Computed values

PBEsol run on Sn at the Σ3 (111)[1-10] symmetric tilt grain boundary in bcc W, 1.44 solutes per nm² of boundary (remark: the same calculation in r2SCAN missed its lab check) finished: ΔE_seg of the lowest-energy segregation site vs. the most stable bulk W site (negative = favourable) = -1.51 eV